Computed values

## RhTa₂Zr₂ (I4/mmm), (101) facet, 9.7 Å film
r²SCAN+D3(BJ) results
theoretical E_gap: 0.00 eV

## ordered SrZnGe₀.₅Sn₀.₅ (P6̄m2), (112̄0) facet, 8.9 Å film
r2SCAN results
VBM depth below vacuum: 3.58 eV

## CaRhCoP2 (I-4m2)
PBEsol results
remark: without LO-TO splitting
ω_max(Γ): 375 1/cm

## CoLaSb₂ (P4/nmm), (100) facet, 6.5 Å film
r2SCAN results
electron work function: 3.96 eV

## Sc3Rh2In4 (P-6), Ga substituting for In (12-fold site), 1 in 12
r2SCAN results
electronic density of states near the Fermi level (within about 0.4 eV): 0.509 states/eV per atom

## Al₅Cu₄Ni (P4/mmm)
HSE06 results
remark: doubtful: it includes the strain energy of another functional's geometry
E_f: -0.29 eV atom⁻¹

## GeMoO₂ (R3̄m), (112̄0) facet, 5.6 Å film
BLYP results
electron work function: 3.85 eV

## La₃OZr (Pm3̄m), neutral vacant Zr site, 40-atom cell
MGGAC results
electronic density of states near the Fermi level (within about 0.4 eV): 0.997 states/eV per atom

## CoF₄Rb₂ (I4/mmm), (001) facet, 6.8 Å film
BLYP results
electron work function: 2.03 eV

## monoclinic aluminum niobate (C2/m), Ta dopant on an Al site, 1 in 6
vdW-DF-C09 results
total spin moment ms of the cell: 1.995 μB
max. atomic spin moment ms: 0.543 μB

## trinickel boride (Cmcm), (100) facet, 5.4 Å film
PBEsol results
electron work function: 4.98 eV

## Al₃In₄Sb₇ (Cm), neutral vacant Al site (site 3 of 3), 42-atom cell
PBEsol results
theoretical occupied-unoccupied gap: 0.000 eV

## GeMoO₄ (I4₁md), (110) facet, 6.8 Å film
LDA results
electron affinity (EA): 5.16 eV

## PbHg4Se5 (Imm2), (100) surface, 4.4 Å film
HSE06 results
electron affinity (EA): 3.67 eV

## Li2HgSnS3Te (Cm)
PET-OMAD-S+D3(BJ) (machine-learned potential) results
volume per atom: 23.2 Å3/atom

## HfSi₂Ti₂ (P4/mbm), (101) facet, 6.0 Å film
r²SCAN+SOC results
remark: doubtful: it includes the strain energy of another functional's geometry
surface energy: 2.44 J m⁻²

## SnTi₂ (P6₃/mmc)
r²SCAN-L results
remark: doubtful: it includes the strain energy of another functional's geometry
E_f: -0.31 eV atom⁻¹

## Pd2CuSn (P4/mmm)
r²SCAN+rVV10 results
remark: doubtful: the average over energy may be far from the value at the Fermi level itself, and can even change the other way
electronic density of states near the Fermi level (within about 0.4 eV): 0.380 states/eV per atom

## ZrMoSeTe3 (P3m1), neutral Zr-on-Mo antisite, 24-atom cell
rVV10 results
electronic density of states near the Fermi level (within about 0.4 eV): 0.647 states/eV per atom

## CeCoGe₃, (100)-oriented slab, about 11 Å thick
SOGGA results
electronic density of states near the Fermi level (within about 0.2 eV): 1.439 states/eV per atom

## ordered Ti₃Fe₂Al₀.₅In₀.₅ (I4/mmm)
SevenNet-0 (machine-learned potential) results
incompressibility: 116 GPa

## Ni₄Sb₄TiZr₂ (I4̄2m), Bi dopant on a Sb site (site 1 of 2), 1 in 12
r2SCAN results
substitutional energy: 0.79 eV

## KLaTi2O6 (C2/m)
DD-r²SCANH results
theoretical largest gap near EF: 6.574 eV
theoretical occupied-unoccupied gap: 6.574 eV

## C₃Hf₄S (R3̄m), neutral interstitial O, 32-atom cell
optPBE-vdW results
electronic density of states near the Fermi level (within about 0.4 eV): 0.200 states/eV per atom